Computed values

| formula | case | method | remark | apparent barrier (transition state vs. separated reactants) [eV] | activation barrier from the adsorbed state [eV] | shift of the transition-state energy by the inhibitor, inhibited less uninhibited surface, each at its best site [eV] |
|---|---|---|---|---|---|---|
| amorphous SiO2 with 4.1 OH per nm² | reaction Ru(tmm)(CO)3 → Ru(tmm)(CO)2* + CO (Ru(tmm)(CO)3 = tricarbonyl(trimethylenemethane)ruthenium) at a full inhibitor layer of benzotriazole (bound by benzotriazole + OH* → C6H4N3* + H2O; 2.1 per nm²), less one molecule per cell,, 1.45 nm² cell | optB88-vdW//r2SCAN+rVV10 | not checked against measurements; a lower path may exist; from a constrained structure, not a true saddle; one patch of a glass that a learned potential made; the reference layer relaxed to a lower form; the slab has a lower form | 1.20 | 2.15 | 0.50 |